Calculated properties

r2SCAN predicts that one impact of a neutral 50 eV Ar atom on Si(111) bearing one H on each top Si atom, 5.2 per nm² of these then exchanged for Cl (incident at 0° to the surface normal, trajectory 1.16 Å from Cl (height 2.0 Å above the top) and 1.16 Å from Si (depth 0.1 Å below the top), 0 K slab, snapshot at peak projectile force) (remark: not checked against measurements; one trajectory, not a mean) has a P.E. w.r.t. the resting slab and a non-interacting projectile of 13.43 eV.